Relaxed structures from a DFT study of Si on Al's site at the Al core of the 30° Shockley partial in AlSb (F-43m)

They can include metastable forms and reference structures, such as a clean host or a free molecule. Learned potentials proposed many of the starting structures, and made any amorphous part.

The defect in the dipole's cell (Al287Sb288Si, charge -1), relaxed in r2SCAN:
576
Lattice="23.3494 -21.4254 1.0394 22.1577 21.4254 -0.9375 0 0 17.4789" pbc="T T T"
Sb 13.612 10.244 -0.404
Al 16.15 11.133 -0.269
Al 31.301 11.157 -0.321
Sb 18.728 6.682 -0.218
Sb 26.31 6.677 -0.179
Al 21.255 7.565 -0.179
Al 28.822 7.569 -0.233
Sb 21.232 10.241 -0.19
Sb 28.795 10.238 -0.236
Al 23.757 11.131 -0.182
Sb 16.178 13.82 -0.24
Al 18.72 14.699 -0.156
Al 26.287 14.705 -0.169
Al 26.379 4.006 -0.12
Sb 23.765 13.806 -0.139
Sb 18.782 17.377 -0.06
Sb 26.322 17.378 -0.083
Al 16.519 0.436 0.029
Al 24.01 0.438 0.032
Al 21.323 18.283 -0.03
Sb 14.047 -0.471 0.058
Al 14.111 -3.146 0.273
Al 29.276 -3.114 0.251
Sb 34.475 -3.908 0.42
Al 11.688 -6.813 0.503
Al 34.446 -6.62 0.52
Sb 11.674 -4.186 0.507
Sb 9.145 -7.618 0.656
Al 6.68 -3.125 0.8
Al 37.033 -3.067 0.918
Sb 6.761 -0.442 1.014
Al 4.294 0.464 1.062
Sb 44.845 -0.46 1.175
Al 42.354 0.453 1.235
Sb 4.613 3.133 1.332
Sb 37.188 -0.41 1.394
Al 7.191 3.989 1.417
Sb 7.242 6.678 1.502
Al 37.577 4.094 1.634
Sb 37.626 6.748 1.665
Al 9.794 7.538 1.69
Sb 12.429 3.054 1.815
Sb 35.077 3.252 1.823
Al 32.595 7.607 1.798
Sb 32.578 10.267 1.828
Al 12.343 11.166 1.755
Al 14.953 3.986 1.94
Sb 14.908 6.672 1.86
Sb 30.097 6.683 1.937
Sb 17.427 10.248 1.93
Al 30.153 4.012 2.01
Sb 22.528 6.675 2.014
Al 17.44 7.566 1.952
Al 25.046 7.564 2.008
Sb 25.016 10.235 1.999
Al 19.961 11.132 1.991
Al 27.534 11.126 1.958
Sb 19.978 13.81 2.032
Sb 27.53 13.793 1.998
Sb 32.75 -0.453 2.118
Sb 20.078 3.115 2.057
Sb 27.653 3.11 2.064
Al 22.595 4.001 2.075
Al 22.508 14.703 2.054
Sb 22.558 17.379 2.148
Al 25.088 18.288 2.124
Sb 10.368 -0.657 2.18
Sb 17.751 -0.453 2.25
Sb 25.319 -0.456 2.208
Al 12.754 0.405 2.221
Al 20.246 0.444 2.22
Al 27.829 0.44 2.168
Sb 20.391 -18.296 2.404
Al 22.918 -17.39 2.367
Sb 22.992 -14.714 2.445
Al 22.996 -6.686 2.444
Sb 22.935 -4.013 2.367
Al 17.872 -3.125 2.385
Al 25.454 -3.127 2.374
Al 17.98 -13.797 2.511
Al 25.524 -13.824 2.458
Sb 17.983 -11.13 2.532
Sb 25.549 -11.145 2.483
Al 28.083 -10.264 2.533
Al 20.5 -10.244 2.483
Sb 20.477 -7.573 2.46
Sb 28.075 -7.583 2.498
Al 15.424 -6.699 2.533
Sb 15.374 -4.029 2.463
Sb 30.566 -4.013 2.476
Al 33.089 -3.08 2.53
Al 30.607 -6.692 2.578
Al 35.056 0.718 2.638
Sb 33.166 -11.184 2.683
Al 12.945 -10.292 2.665
Sb 12.933 -7.639 2.69
Sb 35.716 -7.557 2.738
Al 10.404 -3.234 2.672
Al 7.885 -6.74 2.861
Sb 7.894 -4.085 2.941
Al 38.265 -6.704 2.98
Sb 38.325 -4.023 3.078
Al 40.887 -3.145 3.178
Sb 3.05 -0.454 3.236
Al 8.182 0.419 3.182
Al 0.562 0.457 3.3
Sb 41.136 -0.475 3.415
Al 38.649 0.404 3.531
Sb 8.491 3.077 3.6
Sb 38.8 3.102 3.761
Al 11.073 3.902 3.933
Sb 11.073 6.613 3.906
Al 36.37 7.625 3.867
Al 33.864 4.186 4.013
Sb 33.833 6.821 3.999
Al 13.606 7.546 4.02
Sb 13.612 10.247 3.965
Al 31.319 11.137 4.04
Al 28.834 7.575 4.129
Sb 28.803 10.243 4.13
Al 16.15 11.135 4.106
Sb 16.174 13.822 4.141
Sb 16.262 3.106 4.162
Sb 31.426 3.11 4.176
Al 18.785 4.001 4.222
Al 26.384 4.001 4.245
Sb 18.725 6.679 4.151
Sb 26.322 6.674 4.187
Al 21.252 7.564 4.19
Sb 21.231 10.24 4.177
Al 23.756 11.132 4.187
Sb 23.767 13.807 4.227
Al 18.715 14.7 4.222
Al 26.291 14.706 4.198
Al 31.516 0.417 4.324
Sb 23.876 3.11 4.268
Sb 18.772 17.378 4.327
Sb 26.334 17.38 4.283
Al 21.312 18.283 4.349
Sb 21.542 -0.451 4.403
Sb 29.024 -0.461 4.403
Al 16.453 0.435 4.412
Al 24.046 0.439 4.386
Sb 24.159 -18.291 4.545
Al 21.658 -3.122 4.541
Sb 13.957 -0.474 4.467
Al 19.145 -17.394 4.606
Al 26.705 -17.393 4.561
Sb 26.782 -14.713 4.644
Al 21.738 -13.821 4.639
Sb 24.263 -7.58 4.639
Al 19.21 -6.685 4.645
Sb 19.15 -4.015 4.571
Sb 26.733 -4.024 4.583
Al 14.102 -3.144 4.647
Al 29.255 -3.124 4.625
Sb 19.218 -14.717 4.677
Al 29.328 -13.837 4.716
Sb 21.755 -11.144 4.665
Sb 29.361 -11.149 4.73
Al 24.28 -10.256 4.664
Al 16.723 -10.244 4.727
Sb 16.699 -7.578 4.709
Al 26.79 -6.699 4.668
Sb 14.217 -11.15 4.83
Al 31.902 -10.262 4.845
Sb 31.916 -7.563 4.786
Sb 34.481 -3.909 4.777
Al 11.659 -6.729 4.874
Al 34.449 -6.619 4.887
Sb 11.62 -4.067 4.88
Sb 9.147 -7.626 5.021
Al 6.702 -3.143 5.165
Al 35.108 0.719 5.249
Al 37.061 -3.102 5.264
Sb 6.856 -0.463 5.336
Al 4.367 0.454 5.408
Sb 44.81 -0.46 5.578
Sb 37.413 -0.475 5.736
Al 42.315 0.45 5.655
Sb 4.626 3.128 5.694
Al 7.198 3.989 5.774
Sb 7.246 6.678 5.866
Al 37.603 4.089 5.96
Sb 37.634 6.745 6.025
Sb 35.115 3.235 6.14
Al 9.797 7.535 6.059
Al 12.342 11.166 6.125
Sb 12.409 3.051 6.185
Sb 14.903 6.663 6.231
Al 32.585 7.631 6.215
Sb 32.574 10.285 6.224
Al 14.943 3.975 6.314
Al 30.145 4.017 6.339
Sb 30.091 6.689 6.31
Al 17.436 7.558 6.322
Sb 17.428 10.24 6.299
Al 27.535 11.124 6.325
Sb 20.082 3.116 6.424
Sb 27.646 3.111 6.437
Al 22.598 4.001 6.442
Sb 22.53 6.675 6.38
Al 25.049 7.563 6.37
Sb 25.017 10.234 6.365
Al 19.962 11.125 6.36
Sb 19.984 13.803 6.399
Sb 27.528 13.791 6.369
Al 22.513 14.7 6.421
Sb 32.953 -0.395 6.469
Sb 22.568 17.375 6.512
Al 25.096 18.288 6.489
Sb 17.77 -0.454 6.589
Sb 25.284 -0.46 6.603
Al 12.647 0.402 6.63
Al 20.263 0.445 6.569
Al 27.78 0.439 6.577
Al 22.91 -17.391 6.742
Sb 22.928 -4.015 6.741
Al 17.876 -3.125 6.747
Al 25.445 -3.13 6.747
Sb 20.381 -18.296 6.778
Sb 22.99 -14.714 6.817
Al 25.522 -13.82 6.829
Sb 20.474 -7.573 6.834
Al 22.992 -6.688 6.817
Sb 15.379 -4.031 6.827
Sb 30.587 -3.993 6.838
Al 17.984 -13.796 6.874
Sb 17.984 -11.129 6.903
Sb 25.551 -11.141 6.853
Al 28.086 -10.259 6.904
Al 20.5 -10.244 6.854
Sb 28.083 -7.576 6.867
Al 15.429 -6.7 6.898
Al 30.617 -6.678 6.943
Al 33.114 -3.046 6.882
Al 12.944 -10.286 7.022
Sb 12.934 -7.635 7.024
Sb 33.167 -11.188 7.053
Sb 35.711 -7.557 7.109
Al 10.396 -3.241 7.128
Al 7.885 -6.747 7.229
Sb 7.885 -4.092 7.325
Al 38.256 -6.699 7.363
Sb 38.301 -4.014 7.474
Sb 10.418 -0.649 7.55
Al 40.862 -3.134 7.56
Sb 3.087 -0.454 7.576
Al 8.047 0.443 7.583
Al 0.602 0.457 7.649
Sb 41.031 -0.455 7.836
Al 38.531 0.485 7.98
Sb 8.467 3.089 7.974
Sb 38.782 3.154 8.141
Al 36.37 7.615 8.228
Al 11.063 3.894 8.31
Sb 11.068 6.607 8.279
Sb 13.612 10.242 8.333
Al 33.864 4.049 8.354
Sb 33.862 6.719 8.364
Al 13.602 7.542 8.389
Al 31.301 11.157 8.416
Sb 16.27 3.104 8.53
Sb 31.387 3.14 8.536
Sb 18.729 6.681 8.521
Al 28.823 7.571 8.499
Sb 21.233 10.24 8.548
Sb 28.796 10.239 8.501
Al 16.151 11.128 8.474
Sb 16.181 13.813 8.506
Al 31.613 0.483 8.612
Sb 23.871 3.109 8.64
Al 18.789 4.004 8.59
Al 26.379 4.005 8.613
Sb 26.311 6.676 8.559
Al 21.256 7.564 8.559
Al 23.758 11.13 8.556
Sb 23.766 13.805 8.598
Al 18.723 14.695 8.586
Al 26.288 14.704 8.568
Sb 29.111 -0.451 8.746
Sb 18.787 17.372 8.681
Sb 26.324 17.377 8.655
Al 21.327 18.28 8.713
Sb 14.047 -0.471 8.796
Sb 21.509 -0.453 8.783
Al 16.52 0.435 8.766
Al 24.011 0.438 8.768
Sb 24.171 -18.291 8.909
Al 26.715 -17.393 8.924
Sb 19.14 -4.015 8.944
Sb 26.741 -4.016 8.95
Al 21.649 -3.124 8.913
Al 19.147 -17.388 8.982
Sb 19.216 -14.712 9.048
Sb 26.786 -14.714 9.01
Al 21.738 -13.818 9.01
Sb 21.758 -11.142 9.035
Al 24.283 -10.253 9.035
Sb 24.268 -7.577 9.008
Al 19.201 -6.686 9.017
Al 26.796 -6.693 9.036
Al 14.111 -3.146 9.012
Al 29.266 -3.12 8.984
Al 29.332 -13.842 9.084
Sb 29.361 -11.153 9.099
Al 16.715 -10.25 9.097
Sb 16.689 -7.582 9.082
Sb 34.459 -3.912 9.149
Sb 14.203 -11.15 9.198
Al 31.901 -10.263 9.213
Sb 31.911 -7.564 9.155
Al 11.688 -6.812 9.242
Sb 11.674 -4.185 9.246
Al 34.442 -6.622 9.258
Sb 9.146 -7.618 9.394
Al 6.681 -3.126 9.538
Al 37.015 -3.075 9.656
Sb 6.762 -0.443 9.752
Al 4.295 0.464 9.801
Sb 44.857 -0.463 9.927
Al 42.369 0.45 9.988
Sb 37.17 -0.407 10.145
Sb 4.613 3.133 10.071
Al 7.191 3.988 10.156
Sb 7.242 6.678 10.242
Al 37.592 4.093 10.361
Sb 37.626 6.748 10.399
Al 9.795 7.536 10.43
Al 32.586 7.626 10.544
Al 12.345 11.161 10.493
Sb 12.43 3.053 10.554
Sb 35.081 3.264 10.573
Sb 14.909 6.671 10.599
Sb 32.574 10.282 10.576
Al 14.953 3.985 10.679
Al 30.139 4.024 10.73
Sb 30.091 6.693 10.677
Al 17.441 7.562 10.692
Al 25.045 7.564 10.744
Sb 17.43 10.244 10.671
Sb 25.016 10.236 10.737
Al 19.963 11.128 10.73
Al 27.534 11.127 10.695
Sb 27.53 13.794 10.737
Sb 20.077 3.114 10.796
Sb 27.644 3.113 10.804
Al 22.593 4.001 10.812
Sb 22.527 6.675 10.752
Sb 19.982 13.806 10.772
Al 22.512 14.7 10.793
Sb 10.367 -0.656 10.908
Sb 32.741 -0.457 10.874
Al 27.81 0.442 10.911
Sb 22.564 17.376 10.888
Al 25.092 18.286 10.864
Sb 17.749 -0.452 10.989
Sb 25.306 -0.457 10.953
Al 12.753 0.405 10.959
Al 20.245 0.444 10.958
Sb 20.4 -18.297 11.139
Al 22.925 -17.39 11.106
Sb 22.933 -4.014 11.108
Al 17.872 -3.124 11.125
Al 25.451 -3.128 11.115
Sb 22.994 -14.714 11.185
Al 17.982 -13.798 11.246
Al 25.525 -13.824 11.197
Sb 25.549 -11.145 11.223
Al 20.5 -10.245 11.223
Sb 20.476 -7.573 11.201
Sb 28.074 -7.584 11.238
Al 22.995 -6.687 11.185
Sb 15.373 -4.028 11.203
Sb 30.56 -4.015 11.213
Sb 17.982 -11.131 11.271
Al 28.083 -10.264 11.272
Al 15.424 -6.698 11.273
Al 30.606 -6.695 11.315
Al 33.083 -3.092 11.265
Sb 33.167 -11.185 11.423
Al 12.944 -10.287 11.405
Sb 12.932 -7.635 11.431
Al 10.404 -3.231 11.41
Al 35.031 0.732 11.375
Sb 35.718 -7.562 11.472
Al 7.885 -6.738 11.599
Al 38.264 -6.704 11.721
Sb 7.895 -4.084 11.68
Sb 38.322 -4.016 11.815
Al 40.89 -3.153 11.916
Al 8.185 0.418 11.919
Sb 3.06 -0.456 11.979
Al 0.575 0.457 12.044
Sb 41.129 -0.481 12.165
Al 38.65 0.418 12.252
Sb 8.491 3.077 12.34
Sb 38.824 3.107 12.484
Sb 11.073 6.612 12.645
Al 36.372 7.623 12.601
Al 11.073 3.902 12.672
Al 33.835 4.201 12.726
Sb 33.832 6.831 12.744
Sb 13.613 10.245 12.705
Al 13.607 7.545 12.759
Al 16.151 11.133 12.845
Al 31.313 11.147 12.784
Sb 16.261 3.106 12.902
Sb 31.402 3.132 12.908
Sb 18.725 6.677 12.892
Sb 26.317 6.678 12.927
Al 21.252 7.562 12.93
Al 28.827 7.58 12.869
Sb 21.233 10.238 12.917
Sb 28.799 10.247 12.871
Al 23.757 11.131 12.926
Sb 16.176 13.821 12.878
Al 26.292 14.704 12.938
Al 31.483 0.447 13.032
Sb 23.871 3.111 13.008
Al 18.786 4 12.962
Al 26.377 4.006 12.983
Sb 23.769 13.806 12.968
Al 18.719 14.696 12.961
Sb 26.337 17.379 13.024
Sb 21.534 -0.452 13.144
Sb 29.01 -0.461 13.148
Al 24.036 0.44 13.128
Sb 18.777 17.374 13.064
Al 21.317 18.281 13.087
Sb 13.955 -0.473 13.207
Al 16.451 0.435 13.151
Sb 24.164 -18.29 13.285
Al 19.17 -17.39 13.342
Al 26.709 -17.392 13.301
Sb 19.148 -4.016 13.311
Sb 26.734 -4.021 13.324
Al 21.656 -3.123 13.282
Sb 19.22 -14.715 13.415
Sb 26.784 -14.712 13.384
Al 21.742 -13.818 13.378
Sb 21.757 -11.143 13.405
Al 24.282 -10.254 13.404
Sb 16.698 -7.58 13.449
Sb 24.265 -7.578 13.379
Al 19.209 -6.686 13.385
Al 26.793 -6.697 13.409
Al 14.101 -3.142 13.387
Al 29.257 -3.123 13.363
Al 29.329 -13.836 13.456
Sb 29.362 -11.147 13.47
Al 16.723 -10.246 13.466
Sb 31.916 -7.563 13.525
Sb 34.477 -3.929 13.504
Sb 14.216 -11.152 13.569
Al 31.903 -10.263 13.585
Al 11.658 -6.725 13.614
Al 34.453 -6.64 13.625
Sb 11.619 -4.062 13.62
Sb 9.145 -7.618 13.763
Al 6.704 -3.143 13.905
Al 37.035 -3.105 13.99
Si 35.088 0.742 13.953
Sb 6.863 -0.463 14.076
Al 4.374 0.455 14.15
Sb 44.813 -0.461 14.316
Al 42.321 0.454 14.392
Sb 4.628 3.129 14.435
Sb 37.34 -0.429 14.46
Al 7.2 3.99 14.514
Sb 7.247 6.679 14.605
Al 37.634 4.066 14.686
Sb 35.118 3.203 14.829
Sb 37.621 6.726 14.762
Al 9.799 7.536 14.799
Sb 12.409 3.05 14.925
Al 12.345 11.164 14.865
Sb 14.903 6.663 14.971
Sb 30.085 6.696 15.05
Al 32.577 7.638 14.956
Sb 17.428 10.24 15.038
Sb 32.571 10.29 14.964
Sb 32.98 -0.37 15.138
Al 14.943 3.975 15.054
Al 30.13 4.027 15.082
Sb 22.529 6.675 15.121
Al 17.437 7.558 15.062
Al 25.047 7.564 15.112
Sb 25.016 10.235 15.107
Al 19.963 11.125 15.1
Al 27.534 11.125 15.068
Sb 19.985 13.802 15.14
Sb 27.527 13.791 15.111
Sb 20.081 3.115 15.166
Sb 27.637 3.114 15.175
Al 22.597 4.002 15.184
Al 22.514 14.699 15.161
Al 25.097 18.288 15.229
Sb 17.767 -0.454 15.329
Sb 25.276 -0.461 15.342
Al 20.259 0.445 15.311
Al 27.768 0.444 15.32
Sb 22.569 17.375 15.252
Al 12.645 0.402 15.372
Sb 20.388 -18.293 15.519
Al 22.918 -17.388 15.482
Sb 22.927 -4.017 15.481
Al 17.875 -3.126 15.487
Al 25.445 -3.131 15.488
Sb 22.993 -14.71 15.557
Al 17.978 -13.808 15.613
Al 25.526 -13.815 15.569
Sb 17.978 -11.139 15.642
Sb 25.556 -11.135 15.593
Al 20.497 -10.249 15.594
Al 28.093 -10.249 15.643
Sb 20.472 -7.577 15.573
Sb 28.096 -7.562 15.607
Al 15.428 -6.7 15.637
Al 22.99 -6.69 15.557
Sb 15.377 -4.032 15.566
Sb 30.61 -3.962 15.578
Al 33.161 -3.051 15.624
Al 30.633 -6.66 15.684
Sb 33.169 -11.186 15.793
Al 12.943 -10.286 15.761
Sb 12.933 -7.635 15.763
Sb 35.714 -7.559 15.851
Al 10.395 -3.238 15.87
Al 7.883 -6.744 15.971
Al 38.257 -6.69 16.091
Sb 7.885 -4.089 16.067
Sb 38.299 -3.997 16.199
Al 40.866 -3.134 16.291
Sb 10.421 -0.647 16.306
Sb 3.09 -0.454 16.314
Al 8.049 0.443 16.325
Al 0.605 0.458 16.386
Sb 41.005 -0.451 16.549
Al 38.51 0.505 16.735
Sb 8.467 3.09 16.714
Sb 38.782 3.166 16.891
Al 11.063 3.895 17.05
Sb 11.068 6.607 17.018
Al 36.372 7.607 16.971
Al 33.864 4.021 17.101
Sb 33.869 6.697 17.079
Al 13.602 7.543 17.129
Sb 16.27 3.104 17.27
Sb 31.381 3.143 17.269
Al 18.789 4.005 17.331
Al 31.638 0.495 17.359
Sb 23.872 3.109 17.381
Sb 21.509 -0.453 17.523
Sb 29.128 -0.447 17.464
Sb 24.171 -18.29 17.651
Al 19.152 -17.384 17.722
Al 26.716 -17.392 17.664
Sb 26.787 -14.712 17.749
Al 21.738 -13.817 17.749
Sb 24.271 -7.574 17.747
Sb 19.139 -4.016 17.683
Sb 26.749 -4.011 17.688
Al 21.648 -3.124 17.653
Sb 19.215 -14.709 17.788
Al 29.334 -13.84 17.823
Sb 29.363 -11.15 17.839
Sb 21.759 -11.141 17.775
Al 16.715 -10.254 17.836
Al 24.285 -10.251 17.774
Sb 16.689 -7.585 17.82
Al 19.2 -6.688 17.756
Al 26.8 -6.689 17.775
Sb 14.203 -11.157 17.934
Sb 31.915 -7.559 17.897
Al 31.902 -10.26 17.952
